[mTASK] monoclinic magnesium tungstate, +0.5% equibiaxial strain in (001) (remark: doubtful): harmonic mean of the directional hole effective masses = 2.579 m0
[rVV10] Hf2Sn2S7Se (space group P3m1): harmonic mean of the directional hole effective masses = 0.519 m0, Voigt–Reuss–Hill shear modulus = 22.40 GPa, aggregate Young's modulus Y (VRH) = 56.03 GPa, C11 = 124.6 GPa, C12 = 29.50 GPa
[r²SCAN] Ba3Lu2O6 (space group I4/mmm): harmonic mean of the directional hole effective masses = 1.522 m0, median of the optical transition energies = 8.694 eV
[r²SCAN] Ca2AgCuS2F2 (space group P-4m2) (remark: doubtful): harmonic mean of the directional hole effective masses = 1.042 m0